crystal & space group & system & functional & result \\
\hline
Pb4MgS5 & R-3m & - & HSE06 & lowest zone-center optical phonon frequency (negative if imaginary) 31.80 cm-1 \\
rhombohedral BaAg4Sb2 & R-3m, #166 & - & r2SCAN & lowest zone-center optical phonon frequency (negative if imaginary) 36.11 cm-1 \\
monoclinic Ag2H6P2IBr & Pm, #6 & - & r2SCAN & lowest zone-center optical phonon frequency (negative if imaginary) 20.20 cm-1; relative permittivity ε_r (electronic contribution, averaged over directions) 3.771; n_avg (long-wavelength limit, mean over directions) 1.942 \\
rhombohedral Ga4C3 & R-3m, #166 & (0001) in-plane biaxial strain of -1.6% & PET-OMat-S (machine-learned potential) & lowest zone-center optical phonon frequency (negative if imaginary) 92.19 cm-1 \\